Computed values

Crystal, Symmetry, Case, Method, Remark, Result, measured
t-ZrO₂, -, -1% biaxial strain parallel to (001), GW (G0W0 from PBE), -, computed smallest direct gap 5.757 eV, "ZrO2 (tetragonal, P42/nmc): smallest direct gap 5.87 eV (film, nanostructure, 5 nm layers in Al2O3 nanolaminate, Al2O3 absorption subtracted, optical transmission and reflection)"
orthorhombic scandium aluminum nitride Sc₃AlN₄, Pmmm, +1.5% biaxial strain parallel to (100), LDA, without LO-TO splitting, highest zone-center phonon 689 cm⁻¹, -
trigonal Ge₅Si₃, P3m1, pressure: 1 GPa, PBEsol, -, volume 21.3 Å³ per atom, -
InAl2As2Sb, P3m1, -, PET-OMAD-S (machine-learned potential), -, bulk modulus 54 GPa, -
tetragonal BaAl₄ intermetallic, I4/mmm, +4.5% biaxial strain parallel to (001), PBE+D3, -, volume 24.6 Å³ per atom, -
CuAlO2, P63/mmc, on the lattice of CuGaO2, revPBE, -, computed smallest direct gap 2.416 eV, -
Ga3B3N5P, P3m1, on the lattice of Ga3B3N5As, rev-vdW-DF2, -, mean distance to the nearest neighbour 1.754 Å; mean distance from the P site to its 3 nearest neighbours 1.754 Å, -
rhombohedral cadmium zinc tin oxide CdZnSn₂O₆, R3, -, HSE06@PBE, -, computed band gap 2.93 eV, -